crystal; case; functional; remark; segregation energy from a substitutional site in bulk TiN (negative if bound) (most stable site) [eV]
O substituting for N at the Σ3 (111)[1-10] symmetric tilt grain boundary in rock-salt TiN; one solute atom per 0.70 nm²; r²SCAN; not checked against measurements; -0.09